At the RPBE-D3//r²SCAN+rVV10 level, Ti(NEtMe)4 adsorbed on α-cristobalite SiO2(101) with 4.9 single silanols per nm² (coverage 0.61 per nm², reacted: TiC12H33N4 (with H from the surface, on O)) (remark: the same calculation in r2SCAN+rVV10 missed its lab check; other products may be lower) shows a reactive adsorption energy relative to the gas-phase molecule (negative = exothermic) of -1.81 eV.
According to ωB97M-V//r²SCAN+rVV10, NF3/Si(111):H, with each top-layer Si bonded to a single H (coverage 0.87 per nm², reacted: split into NF2 (on Si) and F (on Si), 1 F-N bond opened) (remark: not checked against measurements; other products may be lower) has a reactive adsorption energy relative to the gas-phase molecule (negative = exothermic) of -2.59 eV.